Computed values

With SCAN+rVV10, we obtain for Bi substituting for Pb in Pb2TiNbO6 (Fm-3m) (1 in 8) a density of states within about 0.4 eV of the Fermi energy of 0.355 states/eV per atom.

With MS-B86bl, we obtain for a manganese substitutional on iron (next to 8 Fe) in Fe5Si3 (iron silicide) (Im-3m, cubic) (5% Mn) a density of states within about 0.4 eV of the Fermi energy of 0.357 states/eV per atom, a spin polarization P close to the Fermi level of 79.37 %, a M_tot per cell of 14.99 μB and a maximum atom-resolved spin moment of 2.762 μB.